DFT results

At the HSE03 level, the (100) tetragonal In4AlP4As surface [No. 119] (t_film = 4.1 Å) shows an electron affinity (EA) of 3.48 eV.

At the HSE06 level, the (010) monoclinic Ag2HgSnS3Te surface [No. 8] (t_film = 16.3 Å) shows an electron affinity (EA) of 4.96 eV.

At the HSE06 level, the (010) monoclinic In5N2AsSb2 surface [No. 8] (t_film = 8.0 Å) shows an electron affinity (EA) of 4.20 eV.

According to PBEsol, the (001) orthorhombic ZnO surface [No. 61] (t_film = 8.4 Å) has an electron affinity (EA) of 4.81 eV. Experimentally, ZnO (P63mc) has an electron affinity of 4.17 eV (conduction band minimum relative to vacuum).

According to r²SCAN, the (100) orthorhombic KNa2P surface [No. 59] (t_film = 14.7 Å) has an electron affinity (EA) of 2.73 eV.

According to SOGGA, the (10-10) surface of SrNiO3 [P63mc] (4.6 Å film) has an electron affinity (EA) of 2.70 eV.

According to rVV10, a sheet of InSe2 [C2/m] (1 layer) has an electron affinity (EA) of 5.17 eV.

At the HSE06 level, a sheet of trigonal SnBr2 [No. 164] (number of layers: 2) shows an electron affinity (EA) of 4.05 eV.

At the HISS level, the (010) monoclinic InGa2Al2Sb5 surface [No. 8] (t_film = 8.8 Å) shows an electron affinity (EA) of 3.84 eV.

According to HSE06, a sheet of MnS2 has an electron affinity (EA) of 5.30 eV.

At the rVV10 level, a sheet of monoclinic Hf2SSe3 [No. 10] (1L) shows an electron affinity (EA) of 5.14 eV.

According to HSE06, the (11-20) hexagonal SrCuSb surface [No. 194] (t_film = 4.5 Å) has an electron affinity (EA) of 2.51 eV.